Within HSE, a neutral Al-on-V antisite (site 2 of 2) in V4InAlC2 (P-6m2) (32-atom cell) is found to have an electronic density of states near the Fermi level (within about 0.4 eV) of 0.412 states/eV per atom.
Within HSE12s, a silver atom occupying a zinc lattice site (AgZn) in Ir2 Pd1 Sc4 Zn1 (#166) (1 out of 4) is found to have an electronic density of states near the Fermi level (within about 0.4 eV) of 0.413 states/eV per atom.
Within r²SCAN, a neutral Pt vacancy (site 1 of 2) in Fe4Pt3Ni9 (Cmmm) (32-atom cell) is found to have an electronic density of states near the Fermi level (within about 0.4 eV) of 0.578 states/eV per atom, a spin polarization ratio near the Fermi energy of -54.30 %, a total magnetic moment per cell of 41.42 μB and a maximum site-projected spin moment of 3.362 μB.
super-Cmcm indium(III) antimonide was studied in mBEEF (remark: doubtful), where its electronic density of states near the Fermi level (within about 0.4 eV) equals 0.352 states/eV per atom.
Within r²SCAN, Ca3Au4Ge2 (C2/m) is found to have an electronic density of states near the Fermi level (within about 0.4 eV) of 0.409 states/eV per atom.
B20 PdAl was studied in GGA-PBEsol, where its electronic density of states near the Fermi level (within about 0.4 eV) equals 0.267 states/eV per atom.
Within HSE, Ni substituting for Zn in ZrTiZn4 (F-43m) (1 in 16) is found to have an electronic density of states near the Fermi level (within about 0.4 eV) of 0.348 states/eV per atom, a spin polarization ratio near the Fermi energy of -2.86 % and a maximum site-projected spin moment of 1.666 μB.
A neutral Se vacancy (next to 3 Mn and 1 V) in MnVSe3 (Pm) (30-atom cell) was studied in rVV10 (remark: doubtful: the cells may be in different spin or electronic states, so their differences needn't come from the stated change), where its electronic density of states near the Fermi level (within about 0.4 eV) equals 0.631 states/eV per atom, its spin polarization ratio near the Fermi energy equals 3.41 % and its total magnetic moment per cell equals 0.750 μB.
Within r2SCAN+SOC, a neutral silver vacancy (VAg) in Ag1 Au1 In4 (#123) (simulation box of 24 atoms) is found to have an electronic density of states near the Fermi level (within about 0.4 eV) of 0.355 states/eV per atom.
A neutral lanthanum vacancy (VLa) (7-fold site) in In1 La3 Sn3 (#2) (simulation box of 28 atoms) was studied in r2SCAN+SOC, where its electronic density of states near the Fermi level (within about 0.4 eV) equals 0.615 states/eV per atom.
Within HSE, Cu2 Se4 Si1 (#121) is found to have an electronic density of states near the Fermi level (within about 0.4 eV) of 0.592 states/eV per atom.
Fe substituting for Mo in Ta3Mo2Rh (P4/mmm) (1 in 8) was studied in SOGGA, where its electronic density of states near the Fermi level (within about 0.4 eV) equals 0.655 states/eV per atom, its spin polarization ratio near the Fermi energy equals 1.16 %, its total magnetic moment per cell equals 0.117 μB and its maximum site-projected spin moment equals 0.184 μB.
Within r2SCAN+SOC, Fe1 Pt1 Ti2 (#123) is found to have an electronic density of states near the Fermi level (within about 0.4 eV) of 0.821 states/eV per atom.
Within GGA-PBEsol, Ti3C2N (C2/m) is found to have an electronic density of states near the Fermi level (within about 0.4 eV) of 0.261 states/eV per atom.
Within HSE12s, MnGe2 (Fmmm) is found to have an electronic density of states near the Fermi level (within about 0.4 eV) of 0.372 states/eV per atom, a spin polarization ratio near the Fermi energy of -21.45 % and a maximum site-projected spin moment of 3.779 μB.
Within GGA-PBEsol, a neutral cobalt vacancy (VCo) in Ba2 Co2 La1 O8 Ta1 (#123) (simulation box of 28 atoms) is found to have an electronic density of states near the Fermi level (within about 0.4 eV) of 0.358 states/eV per atom, a spin polarization ratio near the Fermi energy of -83.40 %, a total magnetic moment per cell of 7.299 μB and a maximum site-projected spin moment of 2.263 μB.
A neutral indium-on-gold antisite (InAu) in Au1 Ba1 Ge1 In2 (#107) (simulation box of 25 atoms) was studied in r2SCAN+SOC, where its electronic density of states near the Fermi level (within about 0.4 eV) equals 0.293 states/eV per atom.
A tin atom occupying a platinum lattice site (SnPt) in Ca2 N1 Ni1 Pt1 (#123) (1 out of 6) was studied in SG4, where its electronic density of states near the Fermi level (within about 0.4 eV) equals 0.481 states/eV per atom.
Within r2SCAN+SOC, Ag1 As2 Ba1 Cu1 (#129) is found to have an electronic density of states near the Fermi level (within about 0.4 eV) of 0.381 states/eV per atom.
Within GGA-PBEsol, a zirconium atom occupying a cadmium lattice site (ZrCd) in rocksalt cadmium selenide (1 out of 27) is found to have an electronic density of states near the Fermi level (within about 0.4 eV) of 0.113 states/eV per atom.
Within r2SCAN+D4, a neutral calcium vacancy (VCa) in Au2 Ca1 (#74) (simulation box of 24 atoms) is found to have an electronic density of states near the Fermi level (within about 0.4 eV) of 0.288 states/eV per atom.
Within r2SCAN+SOC, Cl5 F1 Tc1 Tl2 (#107) (remark: doubtful: the average over energy may be far from the value at the Fermi level itself, and can even change the other way) is found to have an electronic density of states near the Fermi level (within about 0.4 eV) of 0.810 states/eV per atom.
ZrPt6Al (P4/mmm) was studied in optPBE-vdW, where its electronic density of states near the Fermi level (within about 0.4 eV) equals 0.449 states/eV per atom.
A neutral Yb-on-Cd antisite in YbCu4Cd (F-43m) (24-atom cell) was studied in r2SCAN+SOC (remark: doubtful: the average over energy may be far from the value at the Fermi level itself, and can even change the other way), where its electronic density of states near the Fermi level (within about 0.4 eV) equals 2.010 states/eV per atom.
Within HSE03, a copper atom occupying a nickel lattice site (CuNi) (site 1 of 3) in Au1 Ni3 Zr8 (#21) (1 out of 9) is found to have an electronic density of states near the Fermi level (within about 0.4 eV) of 0.936 states/eV per atom.
A neutral yttrium self-interstitial (Y_i) in Ag4 Ca1 Y3 (#123) (simulation box of 32 atoms) was studied in TM, where its electronic density of states near the Fermi level (within about 0.4 eV) equals 0.748 states/eV per atom.
A neutral selenium-on-iodine antisite (SeI) in I1 Mo3 Se3 (#148) (simulation box of 28 atoms) was studied in GGA-PBEsol, where its electronic density of states near the Fermi level (within about 0.4 eV) equals 0.643 states/eV per atom.
A neutral hafnium-on-antimony antisite (HfSb) (next to 3 Hf and 3 Zr) in Hf1 P2 Sb2 Zr3 (#156) (simulation box of 32 atoms) was studied in HSE, where its electronic density of states near the Fermi level (within about 0.4 eV) equals 0.403 states/eV per atom.
B3 Ca1 N5 P1 Sr4 (#6) (middle pair) was studied in r²SCAN, where its electronic density of states near the Fermi level (within about 0.4 eV) equals 0.034 states/eV per atom.
Within GGA-PBEsol, a hafnium atom occupying a tantalum lattice site (Hf_Ta) (site 3 of 4) in C3 Ta4 V2 (#156) (1 out of 16) is found to have an electronic density of states near the Fermi level (within about 0.4 eV) of 0.487 states/eV per atom.
Neutral interstitial boron (B_i) in N1 Zr3 (#167) (simulation box of 32 atoms) was studied in rev-vdW-DF2, where its electronic density of states near the Fermi level (within about 0.4 eV) equals 0.777 states/eV per atom.
Sn substituting for Si (site 6 of 7) in Si7C3Ge4 (P1) (1 in 14) was studied in r²SCAN, where its electronic density of states near the Fermi level (within about 0.4 eV) equals 0.059 states/eV per atom.